First-principles data

Crystal & Space group & Method & Electron–phonon coupling constant λ & Share of the total EPC constant due to the three lowest-frequency phonon branches [%] & Superconducting transition temperature [K] & T$_c$^aniso [K] & McMillan superconducting critical temperature [K] & Tc (Allen-Dynes) [K] \\
\hline
Ti$_4$P$_3$ & I$\bar{4}$3d & DFT-r2SCAN & 0.60 & 11 & 4.2 & 4.1 & 4.5 & 4.6 \\